- W2RuNi (space group P4/mmm): DFT-HSE06 density of states within about 0.4 eV of the Fermi level 0.425 states/eV per atom